Within r2SCAN+rVV10, dicobalt hexacarbonyl tert-butylacetylene adsorbed on bare Ru(0001) (coverage 0.63 per nm², intact) (remark: partly dissociated, with a bond stretched by over 18%) is found to have a net Bader charge on the adsorbate of -2.38 e and a work function change on adsorption of -0.03 eV.
Within rev-vdW-DF2, CHCHCHCHC/IrAl(110) with mixed Al/Ir termination is found to have a net Bader charge on the adsorbate of -1.44 e, a work function change on adsorption (one adsorbate per 1.02 nm²) of -0.57 eV and a highest harmonic wavenumber of the adsorbate of 3013 cm-1.
Within r2SCAN+rVV10, SiMe3(NHSiMe3) adsorbed on bare β-Mo2N(001) (coverage 0.69 per nm², intact) (remark: the surface is metastable, as it has a lower form; at best metastable, as a reacted form is lower in r2SCAN+rVV10) is found to have a net Bader charge on the adsorbate of -0.12 e and a work function change on adsorption of -0.94 eV.
fluorinated α-Al₂O₃(0001) (15.3 bridging F/nm²) with adsorbed NH₂ (coverage 0.73 per nm², intact) was studied in r2SCAN+rVV10, where its net Bader charge on the adsorbate equals 0.01 e, its vacuum level shift on adsorption equals -0.33 eV and its magnitude of the adsorbate's Hirshfeld spin moment equals 0.98 μB.
GaCl₃ on am-HfO₂ with a surface OH concentration of 6.7×10¹⁴ cm⁻² (coverage 0.84 per nm², intact) was studied in r2SCAN+rVV10 (remark: one small patch, and a learned potential made the glass; a bond of the surface opens), where its net Bader charge on the adsorbate equals -0.15 e and its vacuum level shift on adsorption equals 0.65 eV.
Within r2SCAN+rVV10, SiMe3Cl adsorbed on hydroxylated β-Ga2O3(010), with 5.8 terminal OH and 5.8 bridging OH per nm² (coverage 0.73 per nm², intact) (remark: at best metastable, as a reacted form is lower in r2SCAN+rVV10) is found to have a net Bader charge on the adsorbate of 0.02 e and a vacuum level shift on adsorption of -0.42 eV.
Within r2SCAN+rVV10, (2,4-dimethylpentadienyl)(ethylcyclopentadienyl)ruthenium adsorbed on Co(0001), with a full layer of H in fcc hollows (coverage 1.19 per nm², intact) is found to have a net Bader charge on the adsorbate of 0.03 e, a work function change on adsorption of -0.81 eV and a magnitude of the adsorbate's Hirshfeld spin moment of 0.01 μB.
Within rev-vdW-DF2, Ti(CH₃)Cl₂ on the Si-terminated C49-TiSi₂(021) surface (a < c < b) (remark: the surface itself rearranges) is found to have a net Bader charge on the adsorbate of -0.54 e, a work function change on adsorption (one adsorbate per 1.36 nm²) of 0.06 eV and a highest harmonic wavenumber of the adsorbate of 3014 cm-1.
Within rev-vdW-DF2, TiBr adsorbed on N/Ti-terminated TiN(100) is found to have a net Bader charge on the adsorbate of 0.16 e, a work function change on adsorption (one adsorbate per 1.07 nm²) of 0.49 eV and a highest harmonic wavenumber of the adsorbate of 340 cm-1.
Within r2SCAN+rVV10, GaMe3 adsorbed on Si(100)-(2×1), with one F on each dimer atom (coverage 0.85 per nm², intact) (remark: at best metastable, as a reacted form is lower in r2SCAN+rVV10) is found to have a net Bader charge on the adsorbate of 0.06 e and a vacuum level shift on adsorption of -0.14 eV.
Within r2SCAN+rVV10, CF₂(ads) on clean Ir(111) (coverage 0.98 per nm², intact) is found to have a net Bader charge on the adsorbate of -0.33 e and a work function change on adsorption of 0.15 eV.
Within rev-vdW-DF2, the MoO(acac) surface species on the (321) facet of Mo (acac: acetylacetonate) is found to have a net Bader charge on the adsorbate of -2.20 e, a work function change on adsorption (one adsorbate per 1.11 nm²) of -0.58 eV and a highest harmonic wavenumber of the adsorbate of 3019 cm-1.
atomic O adsorbed on InP(100)-(2×2), ending in P dimers with one H each (coverage 0.72 per nm²) was studied in r2SCAN+rVV10 (remark: a bond of the surface opens), where its net Bader charge on the adsorbate equals -1.48 e, its vacuum level shift on adsorption equals 0.11 eV and its magnitude of the adsorbate's Hirshfeld spin moment equals 0.00 μB.
Within rev-vdW-DF2, CH₃CCH₂ adsorbed on the (100) facet of RuAl with Al as the terminating layer is found to have a net Bader charge on the adsorbate of -0.83 e, a work function change on adsorption (one adsorbate per 1.07 nm²) of 0.33 eV and a highest harmonic wavenumber of the adsorbate of 3023 cm-1.
AlH(N(CH3)2) adsorbed on Al/Co-terminated CoAl(110) was studied in rev-vdW-DF2, where its net Bader charge on the adsorbate equals 0.67 e, its work function change on adsorption (one adsorbate per 0.91 nm²) equals -0.55 eV and its highest harmonic wavenumber of the adsorbate equals 2992 cm-1.
CN adsorbed on the (101̄2) facet of NbSi₂ with Si as the terminating layer was studied in rev-vdW-DF2, where its net Bader charge on the adsorbate equals -1.42 e, its work function change on adsorption (one adsorbate per 1.53 nm²) equals -0.01 eV and its highest harmonic wavenumber of the adsorbate equals 1461 cm-1.
Within rev-vdW-DF2, SiBr adsorbed on the (110) facet of Mo₃Si with Si as the terminating layer is found to have a net Bader charge on the adsorbate of -0.21 e, a work function change on adsorption (one adsorbate per 1.35 nm²) of 0.19 eV and a highest harmonic wavenumber of the adsorbate of 491 cm-1.
Within r2SCAN+rVV10, 3-hexyne adsorbed on α-cristobalite SiO2(101) with 4.9 single silanols per nm² (coverage 0.61 per nm², intact) is found to have a net Bader charge on the adsorbate of 0.05 e and a vacuum level shift on adsorption of -0.19 eV.
Within r2SCAN+rVV10, HCOOH on a clean germanium (100) surface, p(2×2) reconstruction with asymmetric (buckled) dimers (coverage 0.78 per nm², intact) is found to have a net Bader charge on the adsorbate of -0.03 e and a vacuum level shift on adsorption of -0.05 eV.
Within rev-vdW-DF2, SiCH₂CHCH₂/NiSi(111) with mixed Ni/Si termination (remark: a pose that displaces a surface atom is lower) is found to have a net Bader charge on the adsorbate of -1.02 e, a work function change on adsorption (one adsorbate per 1.16 nm²) of -0.48 eV and a highest harmonic wavenumber of the adsorbate of 2990 cm-1.
TiCl₄ adsorbed on hydroxylated wurtzite ZnO(101̄0), with 3.0 terminal OH, 3.0 bridging OH and 3.0 H₂O per nm² (coverage 0.75 per nm², intact) was studied in r2SCAN+rVV10 (remark: partly dissociated, with a bond stretched by over 18%; a bond of the surface opens), where its net Bader charge on the adsorbate equals -0.46 e and its vacuum level shift on adsorption equals 1.09 eV.
cyclo[CCH(O)CH2CH2CCHCHCH] adsorbed on Rh(211) was studied in rev-vdW-DF2, where its net Bader charge on the adsorbate equals -0.84 e, its work function change on adsorption (one adsorbate per 1.07 nm²) equals -0.79 eV and its highest harmonic wavenumber of the adsorbate equals 3051 cm-1.
Ru(PF₃)₂/RuSi(110) (CsCl-type, Ru/Si-terminated) was studied in rev-vdW-DF2, where its net Bader charge on the adsorbate equals -0.69 e, its work function change on adsorption (one adsorbate per 0.97 nm²) equals 0.57 eV and its highest harmonic wavenumber of the adsorbate equals 846 cm-1.
Within rev-vdW-DF2, surface-bound MoO(OH)Cl₂ on silicon-terminated tetragonal MoSi₂(112) is found to have a net Bader charge on the adsorbate of -2.49 e, a work function change on adsorption (one adsorbate per 1.24 nm²) of 0.50 eV and a highest harmonic wavenumber of the adsorbate of 3356 cm-1.
Co(CO) on the Si-terminated (111) surface of CoSi₂ precovered with 8.1 O/nm² (1.12 nm² cell) was studied in rev-vdW-DF2 (remark: the surface itself rearranges; the layer rearranges into a lower form than its reference; an adsorbed state may be short-lived; the layer has a lower arrangement that the search missed; the search may have missed a lower arrangement of the layer; may include a further rebuilding of the surface), where its net Bader charge on the adsorbate equals -0.31 e, its work function change on adsorption equals 0.06 eV and its highest harmonic wavenumber of the adsorbate equals 2021 cm-1.
Within r2SCAN+rVV10, acetylacetone (enol) adsorbed on fluorinated bixbyite In2O3(111), with 3.4 bridging F per nm² (coverage 0.56 per nm², intact) (remark: at best metastable, as a reacted form is lower in r2SCAN+rVV10; a bond of the surface opens) is found to have a net Bader charge on the adsorbate of 0.06 e and a vacuum level shift on adsorption of -0.79 eV.
Within r2SCAN+rVV10, SiMe4 adsorbed on a free monolayer of MoS2 (coverage 0.72 per nm², intact) is found to have a net Bader charge on the adsorbate of 0.00 e and a vacuum level shift on adsorption of -0.05 eV.
H₂ on an initially clean (100) surface of MgO (coverage 0.71 per nm², intact) was studied in r2SCAN+rVV10, where its net Bader charge on the adsorbate equals -0.01 e and its vacuum level shift on adsorption equals -0.05 eV.
Within rev-vdW-DF2, Al(CH3CH(CH2)CH3) adsorbed on Al-terminated Al3Ta(110) is found to have a net Bader charge on the adsorbate of 0.23 e, a work function change on adsorption (one adsorbate per 1.4 nm²) of -0.11 eV and a highest harmonic wavenumber of the adsorbate of 3004 cm-1.
AlMe2Cl adsorbed on fluorinated anatase TiO2(101), with 5.2 terminal F and 5.2 bridging F per nm² (coverage 0.86 per nm², intact) was studied in r2SCAN+rVV10 (remark: a bond of the surface opens), where its net Bader charge on the adsorbate equals 0.27 e and its vacuum level shift on adsorption equals -0.39 eV.
NH₃ on substrate-free graphene (coverage 0.77 per nm², intact) was studied in r2SCAN+rVV10, where its net Bader charge on the adsorbate equals 0.00 e and its work function change on adsorption equals -0.10 eV.
EtOH adsorbed on amorphous Si3N4 with 4.3 NH2 and 4.3 NH per nm² (coverage 0.86 per nm², intact) was studied in r2SCAN+rVV10 (remark: one small patch, and a learned potential made the glass; the surface is metastable, as it has a lower form), where its net Bader charge on the adsorbate equals -0.05 e and its vacuum level shift on adsorption equals 0.03 eV.